DFT results

Calculations on a LaScNi₂Si₂(112̄0) slab (P3̄m1, trigonal) (4.1 Å film) with PET-OMat-S (machine-learned potential) yield a surface energy of 1.3 J/m². With vdW-DF-cx, we obtain for a neutral Rb interstitial in Rb2PdH6 (Fm-3m) (36-atom cell, from the pure elements) (remark: doubtful: it includes the strain energy of another functional's geometry) a formation energy of 0.3 eV. Calculations on a sheet of SiTe (Cmc21) (2 layers) with HISS+SOC yield an electron affinity of 3.7 eV. Calculations on the (11-20) surface of CsFeGaF6 (P312) (10.8 Å film) with HSE06 hybrid DFT yield an ionization potential of 5.9 eV. Calculations on a La₃CoAl₃Sn₂(101̄0) slab (P6̄2m, hexagonal) (12.8 Å film) with HSE12s yield a density of states within about 0.2 eV of the Fermi level of 0.473 states/eV per atom. With r2SCAN meta-GGA, we obtain for CaIr₂Sn₂ (Cmme, orthorhombic) a density of states within about 0.4 eV of the Fermi level of 0.447 states/eV per atom. With HSE12, we obtain for the (100) surface of LaCoNiP2 (I-4m2) (7.6 Å film) a net magnetic moment of 0.3 μB per atom. Calculations on Sr₂CaRuO₆ (Fm3̄m, cubic) with HSE06 hybrid DFT (remark: not the ground state) yield a density of states within about 0.4 eV of the Fermi level of 0.268 states/eV per atom, a spin polarisation near the Fermi level of 99.18 %, a highest zone-centre vibration of the computed cell of 923.5 cm⁻¹ and a largest spin moment on one atom of 1.294 μB. With mBEEF, we obtain for Ca₃PBr₂Cl (P4/mmm, tetragonal) a volume of 29 Å³ per atom. With SCAN+rVV10, we obtain for a neutral In vacancy (9-fold site) in NaInSb (P1) (36-atom cell, from the pure elements) (remark: doubtful: it includes the strain energy of another functional's geometry) a formation energy of 1.3 eV. Calculations on a neutral Zn-on-Pd antisite in LaPdZnGe2 (I-4m2) (25-atom cell, from the pure elements) with rev-vdW-DF2 (remark: doubtful: it includes the strain energy of another functional's geometry) yield a formation energy of 1.2 eV. With DFT-LDA, we obtain for Rb₂NiS₂ (Immm, orthorhombic) a calculated widest gap near the Fermi level of 0.403 eV and a calculated gap between filled and empty levels of 0.403 eV.